DFT results

Task: estimate the DFT (r2SCAN) result for orthorhombic MgN$_2$Si [Pna2$_1$, #33] (absolute temperature 600 K).
Answer: median free path (heat carriers) 74 nm, median speed (heat carriers) 5.6 km/s and median lifetime (heat carriers) 12 ps

Q: What does r2SCAN+rVV10 give for Sr2ZnSbP [Cmc21] (at 300 K)?
A: The median free path (heat carriers) is 26 nm, the median speed (heat carriers) is 2.1 km/s and the median lifetime (heat carriers) is 12 ps.

Q: What does DFT (r2SCAN) give for CdF$_6$Pt [R$\bar{3}$, #148] (absolute temperature 300 K)?
A: The median free path (heat carriers) is 15 nm, the median speed (heat carriers) is 2.5 km/s and the median lifetime (heat carriers) is 6.8 ps.

Task: estimate the DFT (r2SCAN) result for Sc4Ti3O12 [P1] (at 300 K).
Answer: median free path (heat carriers) 17 nm, median speed (heat carriers) 4.4 km/s and median lifetime (heat carriers) 3.9 ps

Task: estimate the DFT (r2SCAN) result for GeO$_5$SrTi [P2$_1$/c, #14] (absolute temperature 300 K).
Answer: median free path (heat carriers) 16 nm, median speed (heat carriers) 2.9 km/s and median lifetime (heat carriers) 4.6 ps

Task: estimate the r2SCAN+rVV10 result for Al$_2$EuSe$_4$ [Cccm, #66] (absolute temperature 300 K).
Answer: median free path (heat carriers) 17 nm, median speed (heat carriers) 1.9 km/s and median lifetime (heat carriers) 9.1 ps

Task: estimate the r2SCAN+U result for LiO$_4$PV [Cmcm, #63] (absolute temperature 300 K).
Answer: median free path (heat carriers) 41 nm, median speed (heat carriers) 3.9 km/s and median lifetime (heat carriers) 9.6 ps

Q: What does r2SCAN+U give for O$_7$V$_3$ [C2/c, #15] (absolute temperature 600 K)?
A: The median free path (heat carriers) is 6.3 nm, the median speed (heat carriers) is 2.8 km/s and the median lifetime (heat carriers) is 2.5 ps.